First-principles data

[r²SCAN+rVV10] C13H12N2O5 (P-1): C 2p orbital occupancy per atom = 2.6, normalized first moment of the occupied C 2p projected density of states about the VBM = -5.24 eV, H 1s orbital occupancy per atom = 0.7, normalized first moment of the occupied H 1s projected density of states about the VBM = -5.43 eV, O 2p orbital occupancy per atom = 4.4, normalized first moment of the occupied O 2p projected density of states about the VBM = -4.28 eV